Crystal; System; Method; Remark; Molecular adsorption energy (negative if bound) [eV]
amorphous SiO2 with 4.1 OH per nm²; "Mo(CO)6 adsorbed on a full inhibitor layer of butyltrihydroxysilane (bound by Si(nBu)(OH)3 + H* → SiC4H11O2* + H2O; 2.8 per nm²), 1.45 nm² cell"; optB88-vdW//r²SCAN+rVV10; "not checked against measurements; one patch of a glass that a learned potential made; the slab has a lower form"; -0.91
clean (110) surface of tungsten; "bis(cyclopentadienyl)dihydridomolybdenum adsorbed on a full inhibitor layer of aniline (bound by aniline → C6H6N* + ½ H2; 2.0 per nm²), 1.48 nm² surface unit cell"; optB88-vdW//r²SCAN+rVV10; not checked against measurements; -1.22
clean (0001) surface of ruthenium; "tetrakis(dimethylamido)hafnium adsorbed on a full inhibitor layer of trichloro(propyl)silane (bound by Si(nPr)Cl3 → SiC3H7Cl* + 2 Cl*; 1.3 per nm²), 1.57 nm² surface unit cell"; r²SCAN+rVV10; "not checked against measurements; the inhibitors move aside, over an unknown barrier"; -1.83
amorphous Al2O3 surface bearing 7.2 OH groups per nm²; SiH2Cl2 adsorbed, 1.11 nm² surface unit cell; r²SCAN+rVV10; "not checked against measurements; includes a surface proton's move; one patch of a glass that a learned potential made; the slab has a lower form"; -1.11